DFT results

CsZnAs [P-6m2], neutral Zn vacancy, 36-atom cell by DFT (r2SCAN) => mean outward relaxation of the nearest neighbours around the defect 0.106 Å, maximum change in position of a host atom 0.161 Å
BiCsO2 [C2/c, monoclinic], V_Bi^{0}, periodic cell with 32 atoms by hybrid DFT (HSE06) => mean outward relaxation of the nearest neighbours around the defect 1.199 Å, maximum change in position of a host atom 2.670 Å
SnInRu2 [P4/mmm, tetragonal], Ru_In^{0}, periodic cell with 32 atoms by DFT (r2SCAN) => mean outward relaxation of the nearest neighbours around the defect -0.053 Å, maximum change in position of a host atom 0.054 Å
Ni4ZrHf [F-43m, cubic], V_Hf^{0}, periodic cell with 24 atoms by DFT (r2SCAN) => mean outward relaxation of the nearest neighbours around the defect -0.059 Å, maximum change in position of a host atom 0.515 Å
FeRbSe2 [C2/c, monoclinic], V_Fe^{0}, periodic cell with 32 atoms by DFT (r2SCAN) => mean outward relaxation of the nearest neighbours around the defect -0.183 Å, maximum change in position of a host atom 0.776 Å
YNi6Ge6 [P-31m], neutral Ge vacancy (site 1 of 3), 39-atom cell by DFT (r2SCAN) => mean outward relaxation of the nearest neighbours around the defect 0.068 Å, maximum change in position of a host atom 0.252 Å
ZnLa2Ca [P4/mmm, tetragonal], La_Ca^{0}, periodic cell with 32 atoms by DFT (r2SCAN) => mean outward relaxation of the nearest neighbours around the defect -0.059 Å, maximum change in position of a host atom 0.075 Å
Bi4AgPd3Sr2 [P-4m2, tetragonal], V_Pd^{0} (5-fold site), periodic cell with 30 atoms by DFT (r2SCAN) => mean outward relaxation of the nearest neighbours around the defect -0.144 Å, maximum change in position of a host atom 0.498 Å
Pd3Ir [I4/mmm, tetragonal], V_Ir^{0}, periodic cell with 32 atoms by DFT (r2SCAN) => mean outward relaxation of the nearest neighbours around the defect -0.011 Å, maximum change in position of a host atom 0.019 Å
W2Ta2SSe7 [P3m1, trigonal], V_W^{0} (next to 6 Se), periodic cell with 48 atoms by r²SCAN+D3(BJ) => mean outward relaxation of the nearest neighbours around the defect 0.026 Å, maximum change in position of a host atom 0.100 Å
Cu5Ni [Amm2, orthorhombic], V_Cu^{0} (site 3 of 5), periodic cell with 36 atoms by DFT (r2SCAN) => mean outward relaxation of the nearest neighbours around the defect -0.024 Å, maximum change in position of a host atom 0.030 Å
Zn5Mg3O8 [R3m, rhombohedral], V_Zn^{0} (site 4 of 5), periodic cell with 48 atoms by DFT (r2SCAN) => mean outward relaxation of the nearest neighbours around the defect 0.222 Å, maximum change in position of a host atom 0.240 Å